DFT results

rev-vdW-DF2//r²SCAN+rVV10 gives the reaction [C2H3O2]* + Ru(dmbd)(CO)3 → [C2H3O2]Ru(dmbd)(CO)2* + CO (Ru(dmbd)(CO)3 = tricarbonyl(2,3-dimethylbutadiene)ruthenium) at a full inhibitor layer of acetic acid (bound by AcOH + OH* → C2H3O2* + H2O; 3.4 per nm²) on amorphous SiO2 with 4.1 OH per nm² (1.45 nm² cell) (remark: not checked against measurements; an unconfirmed saddle; one patch of a glass that a learned potential made; the slab has a lower form) a transition-state energy relative to the separated reactants of 1.03 eV and an activation energy from the adsorbed state of 1.66 eV.

ωB97M-V//ωB97X-D3(BJ) gives the gas-phase dissociation TaF5(NHMe2)⁺ (in loosely held pieces) → TaF5 + HNMe2⁺ (remark: not checked against measurements) a dissociation energy at 0 K of 0.46 eV.

ωB97M-V/SMD//B3LYP-D4 with 12 explicit outer waters and a learned potential's vibrations predicts that the aqueous reaction taking the octahedral singlet complex [Ti(OH)4(H2O)2] to the trigonal bipyramidal singlet complex [Ti(OH)4(H2O)] (equation balanced using liquid H2O) (remark: not checked against measurements; unsure by about 10 kJ/mol) has a change in standard Gibbs free energy at 25 °C of 0.0 kJ/mol.

ωB97M-V/SMD//B3LYP-D4 with no outer waters predicts that the neutral complex [Ni(H3SiO4)2(H2O)4] in water (octahedral, triplet, ligand bound by 1 O and 1 OH, protonated at O ×5 and coordinated O; ligand, in any protonation state: silicate) has an IAO partial charge of Ni of 1.40 e, an average net charge per H3SiO4 ligand from IAO population analysis of -0.80 e, a mean IAO partial charge on the H₂O ligands of 0.05 e, a partial charge on the most positive H atom from intrinsic atomic orbital analysis of 0.432 e and a Ni atomic spin density of 1.78.

r²SCAN+rVV10 predicts that a wurtzite AlN(0001) film sandwiched between Ti-terminated TiN(111) electrodes under short-circuit conditions (monodomain film of 16 cation layers, rocksalt TiN electrodes strained to the film lattice, sharp interfaces, layer index increasing along P) (remark: not checked against measurements) has an out-of-plane polar cation–anion displacement in cation layer 1 of 0.58 Å, an out-of-plane polar cation–anion displacement in cation layer 2 of 0.59 Å, an out-of-plane polar cation–anion displacement in cation layer 3 of 0.59 Å, an out-of-plane polar cation–anion displacement in cation layer 4 of 0.59 Å, an out-of-plane polar cation–anion displacement in cation layer 5 of 0.59 Å and an out-of-plane polar cation–anion displacement in cation layer 6 of 0.59 Å.

r²SCAN gives an O vacancy near the interface of orthorhombic Hf0.5Zr0.5O2(100) on amorphous SiO2 (5.7 Å into the orthorhombic Hf0.5Zr0.5O2 from interface 2, at a site bonded to 2 Hf + 1 Zr) (remark: one site in one model; the same calculation in HSE06 missed its lab check) a Fermi energy, from the orthorhombic Hf0.5Zr0.5O2 VBM, at which charge states 0 and -2 are equally stable of 4.17 eV.

r²SCAN+rVV10 gives Y adatom on a free-standing 1H-MoTe2 monolayer with a V_Te2 column vacancy (top and bottom Te of the same column missing) (remark: not checked against measurements; leaving the opening costs more) an E_b for penetration through the sheet, from the most stable site of 1.06 eV.

LAK on r²SCAN geometries predicts that an In atom (bonded to 5 O at 2.05 to 2.25 Å) in a-InGaZnO (In:Ga:Zn = 1:3:2) (non-defective cell, melt-quench realization 5) (remark: such values missed their lab check, which had only other elements; a learned potential made the glass; the sign means little, as η is near 1) has a QCC C_Q for In-115 of -248 MHz.

HSE06 on r²SCAN+rVV10 geometries gives zincblende AlN with 16.7% In cation substitution (unstressed, disorder represented by a single Al40In8N48 quasirandom cell) (remark: not checked against measurements) a valence band offset relative to the wurtzite phase (anion-aligned) of 0.00 eV and a conduction band minimum relative to that of the wurtzite phase, anion-aligned of -0.25 eV.

scalar-relativistic MP2 gives an isolated pair of neutral H and Si atoms (lowest electronic state found, relative to the separate atoms) (remark: not checked against measurements) an interaction potential at an internuclear distance of 1.2 Å of -1.696 eV.

r²SCAN on r²SCAN+rVV10 geometries gives the reaction Ga-O + H2 → Ga-H + H-O of one molecule with one Ga-O bond in InGaZnO4 with an amorphous structure (single reaction site chosen for low E_product, 1.84 Å bond, first shell of attacked Ga: 4 O, of leaving O: 2 Ga and 1 Zn, θ at O = 89° and 96° relative to the bond) (remark: not checked against measurements; a learned potential made the glass; the search is unsure in glasses with a metal) a pre-reactive complex energy relative to the separated reactants (free molecule and empty glass) of 1.03 eV.

GGA-PBEsol gives the Al adatom on the Al termination of I4/mmm-Al4Ca(112) (unreconstructed surface, lowest-energy termination) (remark: the same calculation in r2SCAN missed its lab check on pure metals' adatoms) a migration energy E_m for motion along [-110] of 0.62 eV, a Q_∥ (E_f + E_m) for diffusion parallel to [-110], stoichiometric crystal at 300 °C of 1.08 eV, a barrier height for migration crosswise to [-110] of 0.86 eV and a sum of formation and migration energies for diffusion across [-110], stoichiometric composition at 300 °C of 1.33 eV.

r²SCAN+rVV10 gives single Nb atom on freestanding pristine monolayer GaSe (remark: not checked against measurements; the top is a crossing of two electronic states; a trap on the path costs more to leave; the highest hop lies on one face, not in the crossing) a through-plane migration barrier across the sheet from the landing site of 0.05 eV.

PBEsol ΔSCF on r²SCAN+rVV10 geometries predicts that a C atom (in C8H24N4Ta; bonded to 3 H and N, and to W of the surface) of reacted Ta(NMe2)5 (split into C8H24N4Ta (on W) and C2H6N (on W)) on uncovered (110) face of tungsten (adsorption density 0.88 nm⁻²) (remark: its lab check passed, but had no case like this; other products may be lower) has a C 1s BE (vs. E_F, one-point calibration to experiment) of 285.38 eV.

GGA-PBEsol gives vacancy-compensated Nd-doped Pca2₁ HfO2, Nd on 6.25% of cation sites and vacancies on 1.56% of O sites (stress-free, one Hf30Nd2O63 SQS, homogeneous ferroelectric reversal along the tetragonal-mediated path) (remark: not checked against measurements; the tetragonal structure is distorted) an energy barrier to polarisation reversal, ΔE_b of 51.1 meV per formula unit, an E_reversed − E_initial (dopants fixed in place) of 31.2 meV per formula unit and a half of the polarisation reversal 2P_s along the c-axis of 48.8 μC cm⁻².

BEEF-vdW on rev-vdW-DF2 geometries predicts that an ordered monolayer of the phosphonic acid C11H25O4P (R-PO(OH)2 → RPO3H* + H*, R = 11-hydroxyundecyl, H* on a surface anion) on bare (-111) surface of the monoclinic polymorph of HfO2 (Γ = 4.58 molecules nm⁻², 2/cell) (remark: this kind of calculation missed its lab check; such changes were mostly too negative; a proton has passed between the heads, so the equation gives their average form) has a surface-dipole contribution to the work function change on coating (vacuum-level step, no band bending) of -0.88 eV.